## cyclo[C(CH$_{2}$CH$_{3}$)CH$_{2}$CH$_{2}$CH$_{2}$CH$_{2}$CH]* on Ru(10$\bar{1}$5)
rev-vdW-DF2 results
shortest H-Ru distance (adsorbate H, surface Ru): 1.80 Å
shortest C-Ru distance (adsorbate C, surface Ru): 2.14 Å
longest intra-adsorbate C-C bond length: 1.53 Å
length of the C–H bond in the adsorbed state: 1.21 Å